Calculated properties

HSE06 predicts that V_O–F complex near the a-Al2O3/a-InGaZn4O7 interface (distance from interface 2 into the amorphous Al2O3: 0.4 Å) (remark: one site in one model; not checked against measurements) has a binding energy with respect to atomic F (positive = exothermic binding), q = +1 → +1 of 6.52 eV.
HISS gives V_O–F complex near the a-SiO2/a-InGaZnO4 interface (distance from interface 1 into the amorphous SiO2: 1.6 Å) (remark: one site in one model; includes a wider rearrangement of the stack; not checked against measurements) an energy gain on capture of a free F atom (positive if bound), Fermi level at the a-InGaZnO4 valence band maximum of 2.66 eV, a detachment energy of fluorine as a free atom when the Fermi level lies at midgap of amorphous InGaZnO4 of 4.44 eV and an energy required to remove the F atom to a free atom, with the Fermi level at the CBM of amorphous InGaZnO4 of 6.22 eV.